Computed values

Calculations on a substitutional Ni impurity at the Si site in zinc blende SiGe (an ordered alloy, charge -1, spin 1/2, about Cs symmetry, nucleus: Si with 4 Ge at 2.40 to 2.42 Å, 3.74 Å from the atom with the most spin, mean of 2 alike) with hybrid DFT (HSE06) (remark: not the lowest state that a search found; not HSE06's ground state; the isotropic part lacks core polarization) yield a ²⁹Si A-tensor principal component of least magnitude of -17.2 MHz, a middle principal silicon-29 HFC value by magnitude of -17.8 MHz and a ²⁹Si A-tensor eigenvalue of greatest magnitude of -22.8 MHz.